crystal	symmetry	case	theory	remark	E_vac − E_CBM [eV]
AsSe2	C2/m	2D sheet, 2-layer	r²SCAN+D3(BJ)	doubtful	4.08
WSb2S(010) slab	C2/m	4.8 Å thick film	HSE06 hybrid DFT	-	3.59
half-Heusler RhTiSb(110) slab	F-43m	4.3 Å thick film	DFT (PBEsol)	-	4.16
TlHgCl	-	film with its surfaces parallel to the (100) planes, ≈9-Å-thick layer, indices in the ordered crystal's lattice basis	r2SCAN meta-GGA	-	3.48
MgSi2O5(001) slab	Cmcm	9.6 Å thick film	MS0	-	3.48
AgRb2Cl7(010) slab	C2/m	10.3 Å thick film	HISS	-	6.11
Hf2TiS6	-	neutral S-on-Hf antisite in a sheet, 36-atom cell	r2SCAN meta-GGA	doubtful	5.29
CdI2-type CaI2	P-3m1	sheet, 4 layers	rVV10	-	3.15
gamma-PbCsI3(001) slab	-	8.8 Å thick film	DFT-LDA	-	3.41
monoclinic NaSbS2	C2/c	(001) surface, 5.7 Å film	HSE06 hybrid DFT	-	3.67
ordered InSe0.75S0.25	-	point defect V_{In} (q = 0) (site 8 of 8) in a sheet, supercell size: 32 atoms	DFT (PBEsol)	doubtful	5.73
InSbGeTe4	R3m	2D sheet, 2-layer	r2SCAN meta-GGA	doubtful	5.35
PtSnSSe3	Cm	2D sheet, 2-layer	TASK	doubtful	4.81
Sb6SeTe8	-	2D sheet	HSE06 hybrid DFT	-	4.32
AlYO3	-	film with its surfaces parallel to the (010) planes, ~11 Å thick, indexed on the ordered crystal's axes, outermost O replaced by Se	HISS	-	4.03
Po3Bi2	R-3m	2D sheet, 2-layer	HSE06+D3(BJ)	-	4.50